DFT-PBE run on Mg6SbAs3 in Cm finished: directional harmonic mean hole mass ⟨1/mh*⟩⁻¹ = 0.144 m_e, arithmetic mean of the Voigt and Reuss shear moduli = 14.67 GPa, E_Hill = 39.26 GPa, highest phonon frequency at q = 0 for the cell used in the calculation = 326.2 cm⁻¹, mixing enthalpy with respect to P-3m1 Mg3Sb2 and P-3m1 Mg3As2 = 15.65 meV atom⁻¹, Poisson's ratio (Voigt–Reuss–Hill average) = 0.338
PBE+D3(BJ) run on GeP in C2/m finished: directional harmonic mean hole mass ⟨1/mh*⟩⁻¹ = 0.173 m_e
DFT-PBEsol run on ordered AgCl0.6Br0.4 in Immm (remark: doubtful) finished: directional harmonic mean hole mass ⟨1/mh*⟩⁻¹ = 0.584 m_e
AM05 run on Ga3Al3As4Sb2 in Cm finished: directional harmonic mean hole mass ⟨1/mh*⟩⁻¹ = 0.132 m_e, mixing enthalpy with respect to Imm2 Ga3As2Sb and Imm2 Al3As2Sb = 3.371 meV atom⁻¹
PBE+D3(BJ) run on WMoO4 in Cm finished: directional harmonic mean hole mass ⟨1/mh*⟩⁻¹ = 0.475 m_e
DFT-PBEsol run on WAl6O12 in R-3 (remark: doubtful) finished: directional harmonic mean hole mass ⟨1/mh*⟩⁻¹ = 0.976 m_e
PBEsol+D3(BJ) run on Ga3In3S2Se4 in Cm finished: directional harmonic mean hole mass ⟨1/mh*⟩⁻¹ = 0.179 m_e
PBEsol+D3 run on BiSbI6 in R3 finished: directional harmonic mean hole mass ⟨1/mh*⟩⁻¹ = 1.247 m_e
DFT-PBEsol run on Hf2Zr4Ni3Pt3Ge6 in P-4m2 finished: directional harmonic mean hole mass ⟨1/mh*⟩⁻¹ = 0.507 m_e, mixing enthalpy with respect to P-4m2 Zr2NiPtGe2 and P-4m2 Hf2NiPtGe2 = -0.111 meV atom⁻¹
DFT-PBE run on PbSnBa4O8 in Cmmm (remark: doubtful) finished: directional harmonic mean hole mass ⟨1/mh*⟩⁻¹ = 1.783 m_e
DFT-PBE run on NbMoReS6 in Cm, sheet, 2 layers finished: directional harmonic mean hole mass ⟨1/mh*⟩⁻¹ = 1.387 m_e
vdW-DF2 run on ordered Sc0.5In0.5N in C2/m (remark: doubtful) finished: directional harmonic mean hole mass ⟨1/mh*⟩⁻¹ = 0.621 m_e
PBE+D3(BJ) run on HfSSe in P3m1, 2D sheet, 5 layers thick finished: directional harmonic mean hole mass ⟨1/mh*⟩⁻¹ = 0.214 m_e
rVV10 run on ordered GeS0.5Se0.5 in Pmc2_1, 2D sheet, 3 layers thick finished: directional harmonic mean hole mass ⟨1/mh*⟩⁻¹ = 0.580 m_e
PBEsol+D3 run on Mg3Zn2CdTe6 in P31m finished: directional harmonic mean hole mass ⟨1/mh*⟩⁻¹ = 0.276 m_e
vdW-DF2 run on MoO3-II in P21/m, sheet, 1 layer finished: directional harmonic mean hole mass ⟨1/mh*⟩⁻¹ = 1.283 m_e